Calculated properties

compound  space group  case  functional  result
MgAl2Te4  Ama2, orthorhombic  with the lattice vectors of MgGa2Te4  PBEsol  bulk elastic modulus 30 GPa
Zr2VFe3  R-3m, rhombohedral  magnetic moments in a 120° arrangement  PBEsol  mean density of states in a window of roughly ±0.2 eV centred on E_F 1.160 states/eV per atom; maximum site-projected spin moment 0.032 μ_B; total energy with respect to the ferromagnetically initialised state 20.88 meV per Fe atom
Fe2Pd5  C2/c, monoclinic  [010] axis strained uniaxially by -2.4%  EAM (force field)  average volume per atom 13.9 Å3/atom
Zr2BiN  P63/mmc  -  PBEsol  formation enthalpy -1.13 eV per atom